Formula & Case & Method & Remark & Result \\
\hline
OH/H-terminated GaN(10-10) (OH on every top Ga, H on every top N) with 2.0 HF nm⁻² adsorbed & A = 0.99 nm² per surface cell & r2SCAN+rVV10 & a rebuilt layer, which a real surface needn't reach; from a provisional projection & mean ICOHP in the starting surface of the gallium–nitrogen back bonds that remain intact, surface Ga subsequently bonded to 1 added F -5.52 eV; post-modification mean ICOHP of surviving back bonds to N at surface Ga bonded to 1 added F -4.80 eV \\
reconstruction of the clean β-phase Si$_{3}$N$_{4}$ (0001) face, decorated with 5.3 hydrogen adatoms per nm² & A = 1.50 nm² per surface cell & r2SCAN+rVV10 & a rebuilt layer, which a real surface needn't reach; from a provisional projection & mean ICOHP in the starting surface of the silicon–nitrogen back bonds that remain intact, surface Si subsequently bonded to 1 added H -8.61 eV; post-modification mean ICOHP of surviving back bonds to N at surface Si bonded to 1 added H -7.61 eV \\